amorphous InGaZnO4 surface with OH at an areal density of 6.9 nm⁻², surface O atom (bonded to Ga and Zn, and to Ga of the adsorbate; 0.6 Å below the adsorbate-free surface's top heavy atom) beside reacted GaMe3 (split into C2H6Ga (on O) and CH3 (on Ga)), coverage 0.86 per nm² / r2SCAN+rVV10 (remark: one small patch, and a learned potential made the glass; the surface is metastable, as it has a lower form; other products may be lower) / bond length O-Ga: 1.85 Å / bond length O-Zn: 1.92 Å / bond length O-Ga (to the adsorbate): 1.90 Å